crystal, space group, theory, heat of formation [eV per atom]
orthorhombic LiAuI₂ (lithium gold iodide), "F222, orthorhombic", r2SCAN+rVV10, -0.67